DFT results

SiO$_{2}$(101) surface in the α-cristobalite phase with a silanol number of 4.9 OH/nm² (single silanols), etch step (*O)Si(OH)3 + HCOOH(g) → *OH + Si(OCHO)(OH)3(g) (HCOOH breaking the last Si-O back bond; once the site has reacted with 2 H2O), 1.63 nm² cell
functional: r2SCAN+rVV10
remark: so low a frequency is only rough
lower bound on the transition state's imaginary frequency: 66 cm-1